Computed values

Calculations on a Ga atom (bonded to 4 O; 3.03 Å from the defect) at interstitial H (charge +1; as a hydroxyl; nearest metals In at 2.6 Å, Ga at 2.6 Å, In at 2.7 Å, Ga at 2.7 Å and Ga at 3.0 Å) in a-In–Ga–Zn–O with cation ratio In:Ga:Zn = 2:2:1 with LAK on r2SCAN geometries (remark: such values missed their lab check; a learned potential made the glass) yield a C_Q(⁷¹Ga) of -9.5 MHz. With RPBE//rev-vdW-DF2, we obtain for the elementary step BHF* + * → BF* + H* on Ir(211) (remark: the saddle is mainly another motion than the bond's breaking) an E<sub>a</sub> from the adsorbed reactant of 0.02 eV. Calculations on monoclinic P21/c HfO<sub>2</sub> with 12.5% of the cation sites substituted by W and 6.25% left vacant for charge compensation (cell and ions relaxed to zero stress, single Hf<sub>26</sub>W<sub>4</sub>O<sub>64</sub> SQS cell) with r2SCAN+rVV10 yield a density ρ of 9.775 g/cc and an effective frequency of the polar phonons of 341 cm^-1. Calculations on InP (F-43m) (in tension along [110], other stresses relaxed) with PBEsol (remark: not checked against measurements) yield an engineering tensile strain at peak stress of 20 %. Calculations on a suspended (110)-oriented film, 0.67 nm in thickness, of cubic Mo (Im-3m) (thickness: 3 atomic layers, adsorbate: H (ordered, top side only), coverage: 7.1 atoms/nm²) with RPBE on rescaled r2SCAN geometries (remark: not checked against measurements) yield a [E(slab + n H) − E(slab) − (n/2) E(H<sub>2</sub>)]/n without ZPE of -0.68 eV. With LDA, we obtain for monoclinic P21/c HfO<sub>2</sub> with 12.5% of the cation sites substituted by P and 3.12% left vacant for charge compensation (cell and ions relaxed to zero stress, single Hf<sub>27</sub>P<sub>4</sub>O<sub>64</sub> SQS cell) a mean static relative permittivity at constant strain of 16.8, a lowest principal static κ at fixed strain of 14.6, an intermediate principal value of the clamped static dielectric tensor of 16.5 and a largest principal static dielectric constant at fixed strain of 19.3. Calculations on gaseous MoO2(Me-amd)2 (name: bis(N,N'-dimethylacetamidinato)dioxomolybdenum) with binary-encounter-Bethe (BEB) theory on Hartree-Fock orbitals with an ωB97M-V threshold (remark: not checked against measurements; Hartree-Fock's electronic state may differ from DFT's) yield a maximum of the total ionization cross section σ<sub>ion</sub>(E) for electron collisions of 33.6 Å² and an electron impact energy at maximum σ<sub>ion</sub> of 82 eV. With ωB97M-V//r2SCAN+rVV10, we obtain for the reaction [C2H3O2]* + Ru(acac)2(CO)2 → [C2H3O2]Ru(acac)2(CO)* + CO (Ru(acac)2(CO)2 = bis(acetylacetonato)dicarbonylruthenium) at a full inhibitor layer of acetic acid (bound by AcOH + OH* → C2H3O2* + H2O; 3.4 per nm²) on amorphous SiO<sub>2</sub> with 4.1 OH/nm² (1.45 nm² surface unit cell) (remark: not checked against measurements; an unconfirmed saddle; one patch of a glass that a learned potential made; the slab has a lower form) a saddle-point energy relative to the isolated reactants of 0.92 eV. With PBE0-D3(BJ), we obtain for gaseous CH3C(O)NCH2 an electric dipole moment of 2.78 D, a HOMO energy (E<sub>HOMO</sub>) of -7.45 eV, a calculated HOMO–LUMO separation of 6.01 eV, a vibrational energy at 0 K of 204.2 kJ/mol and an absolute entropy at 298 K and standard pressure of 319 J/(mol K). With RPBE-D3//r2SCAN+rVV10, we obtain for AlMe2Cl adsorbed on bare β-Si3N4(0001) (not dissociated, surface concentration 0.67E14 cm-2) (remark: not checked against measurements; counts from the monomer, though the vapour can be largely dimers; the surface is metastable, as it has a lower form; at best metastable, as a reacted form is lower in r2SCAN+rVV10) a ΔE<sub>ads</sub> (negative means binding) of -3.54 eV. Calculations on the gas-phase reaction Al(N(CH3)2)2Cp → Al(N(CH3)2)(CH3N)Cp + CH3 with PBE0-D3(BJ) (remark: not checked against measurements) yield a Δ<sub>r</sub>H(298 K) of 336.0 kJ/mol and a reaction entropy at 298 K and 1 bar of 184 J/(mol K). Calculations on orthorhombic Ge2 Ni1 Sr1 (Cmcm) (structure optimized with r2SCAN, axes chosen so that b > a > c) with r2SCAN with spin–orbit coupling yield a ballistic conductance per unit area across the (111) plane of 0.602 ×10¹⁵ S/m². With HSE06 ΔSCF on r2SCAN+rVV10 geometries, we obtain for a Si atom (in Br3Si; bonded to 3 Br, and to O of the surface) of reacted SiBr4 (split into Br3HOSi (with OH from the slab, with no bond to the surface) and Br (on Al)) on amorphous Al<sub>2</sub>O<sub>3</sub> with 7.2 OH groups/nm² (at a coverage of 0.90/nm²) (remark: not checked against measurements; one small patch, and a learned potential made the glass; the surface is metastable, as it has a lower form; other products may be lower) a shift in Si 2p3/2 core ionisation energy relative to silicon attached to 4 Br in SiBr<sub>4</sub> gas of -1.49 eV. With scalar-relativistic r2SCAN, we obtain for the isolated neutral Si–Rh diatomic system (lowest-energy state found, μ > 0 for Rh(δ+) polarity) a dipole moment at a separation of 0.5 Å of 0.27 D, a dipole moment at a separation of 0.6 Å of 3.03 D, a dipole moment at a separation of 0.7 Å of 0.99 D, a dipole moment at a separation of 0.8 Å of 2.05 D, a dipole moment at a separation of 0.9 Å of 3.42 D and a dipole moment at a separation of 1 Å of 3.55 D. Calculations on a substitutional titanium impurity at the tin site in tetragonal rutile SnO<sub>2</sub> (ground-state structure at each charge state q) with HSE06 (remark: not checked against measurements) yield a formation energy change ΔE<sub>form</sub> of the defect in charge state 0 for a -1.5% hydrostatic change in cell volume of -102 meV, a formation energy change ΔE<sub>form</sub> of the defect in charge state 0 for a +1.5% hydrostatic change in cell volume of 97 meV, a formation energy at -2% (001) biaxial strain relative to the unstrained crystal, q = 0 of -128 meV, a formation energy at +2% (001) biaxial strain relative to the unstrained crystal, q = 0 of 97 meV, a ΔE^f (q = 0, σ ∥ [100], ε = -1%) of -12 meV and a ΔE^f (q = 0, σ ∥ [100], ε = +1%) of 12 meV. With ωB97M-V//ωB97X-D3(BJ), we obtain for the gas-phase dissociative electron attachment e⁻ + MoCl3(NEt2) → MoCl2(NEt2) + Cl⁻ (remark: not checked against measurements) an E<sub>th</sub> (thermochemical, 0 K) of -0.22 eV. Calculations on interstitial O at the Σ11 (113)[1-10] symmetric tilt grain boundary in L12 Al3Sc (1.11 nm² per solute atom) with r2SCAN (remark: not checked against measurements) yield a solute-induced change in the work of separation per solute atom in the Rice-Wang model, lowest-energy site on either fracture surface (negative = embrittling) of -0.36 eV, a change in work of separation per area, solute in the most favourable surface site on either side of the fracture of -0.05 J/m² and a fracture-surface segregation energy, lowest over the sites of both surfaces, relative to interstitial solute in bulk Al<sub>3</sub>Sc (negative = attractive) of -1.49 eV. Calculations on an O atom (bonded to 2 In and 1 Zn; 2.24 Å from the defect) at interstitial H (charge -1; as a hydroxyl; nearest metals In at 2.5 Å, In at 2.7 Å, Zn at 2.7 Å, In at 2.7 Å and In at 2.9 Å) in InGaZnO<sub>4</sub> in a low-density amorphous state at 5.53 g/cm³ with r2SCAN (remark: not checked against measurements; a learned potential made the glass; metals trap two of the electrons, and in HSE06 such forms are almost never as stable as charge +1; includes a lasting rearrangement of the glass; without the cell's charged background, about 0.2 eV higher per unit of positive charge; with the core hole its sign may differ) yield an O 1s binding energy shift in the initial-state approximation, relative to the O mean in the pristine film of -0.67 eV and an O 1s BE shift (initial state only, same atom, defective minus pristine) of -0.50 eV. With rev-vdW-DF2, we obtain for bromine transfer from adsorbed Ta(NH)Br to the N-terminated ε-TaN(10-11) surface to form adsorbed Ta(NH) (remark: this method puts whole depositions too far uphill) a Δ<sub>r</sub>E for separately adsorbed species of 0.17 eV. Calculations on a surface Hf atom (bonded to 4 O and 2 F, and to O of the adsorbate; 3.4 Å below the adsorbate-free surface's top heavy atom) beside reacted MoO2Cl2 (split into ClMoO2 (on Hf and O) and Cl (on Hf)) on amorphous HfO<sub>2</sub> bearing 6.7 fluorine atoms per square nanometer (at a coverage of 0.84/nm²) with PBEsol ΔSCF on r2SCAN+rVV10 geometries (remark: its lab check passed, but had no case like this; one small patch, and a learned potential made the glass; the surface is metastable, as it has a lower form; other products may be lower; less sure for a transition metal in a compound) yield a Hf 4f7/2 chemical shift referenced to the substrate's own Hf 4f7/2 line of 0.78 eV. With HSE06, we obtain for a nitrogen self-interstitial in w-AlN (charge 0, spin 1/2, about Cs symmetry, nucleus: N with 1 N at 1.36 Å and 2 Al at 1.83 to 1.84 Å, part of the defect and with the most spin) a PAW-sphere p spin population of the atom of 0.405 electrons. Calculations on adsorbed CHCHCC on Si–Ti-terminated C54-TiSi<sub>2</sub>(131) (lattice constants ordered a < b < c) with rev-vdW-DF2 yield an adsorbate net charge from Bader charge analysis of -2.93 e, a Δφ on adsorption at 1.11 nm² per adsorbate of 0.08 eV and a highest adsorbate normal-mode frequency (harmonic approximation) of 3057 cm^-1. With HSE06, we obtain for tetragonal B2 C1 La1 Pt2 (I4/mmm) (DFT-r2SCAN optimised crystal structure) a ρλ along the a axis at constant λ of 14.4 ×10⁻¹⁶ Ω m², a product of bulk resistivity and electron mean free path for current along c, with constant mean free path of 10.9 ×10⁻¹⁶ Ω m² and a resistivity-mean free path product ρλ in the constant-λ approximation (from the orientationally averaged conductivity) of 13.0 ×10⁻¹⁶ Ω m². Calculations on copper in an interstitial position in cubic B1 N1 (F-43m) ([defect] = 1×10²⁰ cm⁻³, q = -1, ignoring scattering from mobile carriers) with r2SCAN + T-matrix and Boltzmann transport (remark: this method missed its lab check on dopants that give free carriers; the defect's scattering is probably a little low) yield a lattice thermal conductivity κ<sub>L</sub> at 300 K with the defect modeled as a massless force-constant perturbation of 327 W m-1 K-1. Calculations on the gas-phase reaction Ga(tBu)3 → Ga(tBu)2 + tBu with a collision-limit estimate on ωB97M-V//PBE0-D3(BJ) (remark: not checked against measurements) yield a log10 of the upper-bound first-order rate constant (s⁻¹) in the high-pressure limit at 200 °C of -6.3, a log10 of the upper-bound first-order rate constant (s⁻¹) in the high-pressure limit at 300 °C of -1.5 and a log10 of the upper-bound first-order rate constant (s⁻¹) in the high-pressure limit at 400 °C of 1.8. With ωB97X-D3(BJ), we obtain for gaseous WCl6⁻ (doublet, anion of: tungsten hexachloride) a shortest centre–ligand W–Cl bond distance of 2.325 Å, a longest center-to-ligand W–Cl distance of 2.338 Å, a smallest Cl–W–Cl valence angle of 89 degrees and a maximum Cl-W-Cl angle of 180 degrees. With r2SCAN, we obtain for an O atom (bonded to 1 Ga and 3 Zn; 2.62 Å from the defect) at an O vacancy (charge +2; the missing O was bonded to 2 Ga and 2 Zn; nearest metals Ga at 2.2 Å, Ga at 2.4 Å, Zn at 2.5 Å, Zn at 2.7 Å and Ga at 3.0 Å) in amorphous Ga-Zn oxide (Ga:Zn = 5:1) (remark: not checked against measurements; a learned potential made the glass; includes a lasting rearrangement of the glass; without the cell's charged background, about 0.2 eV higher per unit of positive charge; with the core hole its sign may differ) an O 1s binding energy shift in the initial-state approximation, relative to the O mean in the pristine film of 0.60 eV and an O 1s BE shift (initial state only, same atom, defective minus pristine) of 0.51 eV. With r2SCAN, we obtain for Ga migration by the vacancy mechanism in MnP-type NiSi (Pnma) (path: the lowest for long-range travel along one line, on Ni's site, paired with a vacancy of Ni) (remark: a rival form or path lies close; not checked against measurements) an activation volume for migration (positive when the barrier increases with pressure) of 7.2 Å^3, a rate of change of the diffusion barrier with equibiaxial tensile strain in the (001) plane of -70 meV/% and a strain coefficient of the migration energy under uniaxial tension along [100] of -46 meV/%. Calculations on wurtzite Al0.67Sc0.33N with Be on 18.8% of the cation sites and compensating vacancies on 6.25% of the N sites (stress-free, one quasi-random Al23Sc16Be9N45 cell, single domain) with LDA (remark: the same calculation in r2SCAN+rVV10 missed its lab check) yield a 33 component of the piezoelectric strain tensor d of 42.6 pm/V, a 31 component of the piezoelectric strain tensor d of -14.7 pm/V, a 15 component of the piezoelectric strain tensor d of -0.8 pm/V and an effective thin-film piezoelectric constant d33,f, clamped in plane, along c of 19.67 pm/V. Calculations on V_O + H near the interface of a-Al<sub>2</sub>O<sub>3</sub> on bixbyite In<sub>2</sub>O<sub>3</sub>(001) (at a depth of 5.2 Å in amorphous Al<sub>2</sub>O<sub>3</sub> from interface 1) with TASK (remark: one site in one model; a metastable level in HSE06; the passivant doesn't stay bonded at the defect; includes a wider rearrangement of the stack; the same calculation in HSE06 missed its lab check) yield an E(+2/+1) − E<sub>V</sub> in bixbyite In<sub>2</sub>O<sub>3</sub> of 0.49 eV. Calculations on SiCH₃ on Si-terminated h-MoSi₂(10-11) with optB88-vdW//rev-vdW-DF2 (remark: the same calculation in rev-vdW-DF2 missed its lab check) yield a formation energy relative to CH<sub>4</sub>(g), SiH<sub>4</sub>(g) and H<sub>2</sub>(g) of -0.58 eV. With binary-encounter-Bethe (BEB) theory on Hartree-Fock orbitals with an ωB97M-V threshold, we obtain for gaseous ReF (name: rhenium monofluoride) (remark: not checked against measurements; its ionization threshold is unsure; Hartree-Fock's electronic state may differ from DFT's; a ground state's spin is unsure) a total EI cross section (10 eV) of 0.274 Å², a total EI cross section (12 eV) of 0.685 Å², a total EI cross section (15 eV) of 1.49 Å², a total EI cross section (20 eV) of 2.73 Å², a total EI cross section (30 eV) of 4.44 Å² and a total EI cross section (50 eV) of 5.68 Å².